Q: What does r²SCAN+rVV10 give for ordered LuI1.25Cl1.75 (#5)?
A: The formation enthalpy is -2.12 eV/atom.

Q: What does DFT-r2SCAN give for MgCrV2O6 (R3)?
A: The formation enthalpy is -2.65 eV/atom.

Q: What does r²SCAN+rVV10 give for TlBiCdTe3 (#63)?
A: The formation enthalpy is -0.37 eV/atom.

Q: What does r²SCAN+U give for CoNbCl6 (#5)?
A: The formation enthalpy is -1.32 eV/atom.

Task: estimate the DFT-r2SCAN result for beta-YF3-type ytterbium trifluoride.
Answer: formation enthalpy -4.12 eV/atom
Experiment gives it a formation enthalpy of -1570 kJ/mol (298 K).

Task: estimate the DFT-r2SCAN result for MgCuAs (R3).
Answer: formation enthalpy -0.34 eV/atom

Task: estimate the r²SCAN+U result for K3CoO2(O2) (#51).
Answer: formation enthalpy -1.19 eV/atom

Task: estimate the DFT-r2SCAN result for Y3Al3Si2B (#189).
Answer: formation enthalpy -0.50 eV/atom

Task: estimate the DFT-r2SCAN result for Ac2Ti2As2O3 (#139).
Answer: formation enthalpy -2.58 eV/atom

Task: estimate the r²SCAN+rVV10 result for vanadium dichloride (#59).
Answer: formation enthalpy -1.71 eV/atom
Experimentally, VCl2 (P-3m1) has a formation enthalpy of -452 kJ/mol (298 K).

Task: estimate the r²SCAN+U result for CrRuCl6 (#11).
Answer: formation enthalpy -1.08 eV/atom

Task: estimate the r²SCAN+rVV10 result for copper hydroxide fluoride (#7).
Answer: formation enthalpy -1.31 eV/atom